Simulation summary

r²SCAN+rVV10 predicts that Zn<sub>3</sub>Cu<sub>2</sub>S<sub>4</sub> (No. 8) has a theoretical density of 4.49 g/cm³, a formation energy ΔE<sub>cp</sub> relative to the most competing phases of 57 meV atom⁻¹ and a cohesive energy per atom of 3.51 eV/atom.
DFT-PBEsol gives Ti2PdIn (I4/mmm) a theoretical density of 7.92 g/cm³, a formation energy ΔE<sub>cp</sub> relative to the most competing phases of 40 meV atom⁻¹ and a DOS(E<sub>F</sub>) of 1.16 per eV per atom.
DFT-r2SCAN gives Mn4Al9 (Fmm2) a theoretical density of 4.04 g/cm³, a cohesive energy per atom of 3.64 eV/atom and a DOS(E<sub>F</sub>) of 0.445 per eV per atom.
DFT-r2SCAN predicts that Ge<sub>2</sub>MoN<sub>4</sub> (No. 194) (without spin polarization) has a theoretical density of 6.15 g/cm³ and a cohesive energy per atom of 5.00 eV/atom.
r²SCAN+rVV10 predicts that YCF<sub>7</sub> (No. 4) has a theoretical density of 3.28 g/cm³, a formation energy ΔE<sub>cp</sub> relative to the most competing phases of 105 meV atom⁻¹ and a cohesive energy per atom of 5.07 eV/atom.
DFT-r2SCAN gives Bi<sub>2</sub>YLiNaCs (No. 57) a theoretical density of 4.96 g/cm³ and a cohesive energy per atom of 2.73 eV/atom.
r²SCAN+U gives V<sub>2</sub>MnMg<sub>5</sub>O<sub>8</sub> (No. 24) a theoretical density of 4.34 g/cm³ and a formation energy ΔE<sub>cp</sub> relative to the most competing phases of 31 meV atom⁻¹.
DFT-r2SCAN gives RuSiO<sub>4</sub> (No. 5) a theoretical density of 4.64 g/cm³, a formation energy ΔE<sub>cp</sub> relative to the most competing phases of 64 meV atom⁻¹, a cohesive energy per atom of 5.76 eV/atom and a DOS(E<sub>F</sub>) of 0.19 per eV per atom.